First-principles data

| Crystal | Space group | Theory | Hyperbolic window width [eV] | Mean interband ε″ (800–2500 nm) |
|---|---|---|---|---|
| orthorhombic GaMg<sub>2</sub>Ca<sub>5</sub> | Pbam, no. 55 | DFT (r2SCAN) | 0.00 | 38 |
| Ca2AgAu3 | Cm | DFT (r2SCAN) | 0.00 | 23 |
| LaAgGa3 | I4mm | DFT (r2SCAN) | 0.00 | 46 |
| Ba2GaSn2 | Amm2 | DFT (r2SCAN) | 0.00 | 18 |